{"formula": "Al on W's site in free-standing monolayer 2H-WSe2", "xc": "r2SCAN+rVV10", "remark": "not checked against measurements", "neutral formation energy relative to fcc Al and bcc W [eV]": 2.35}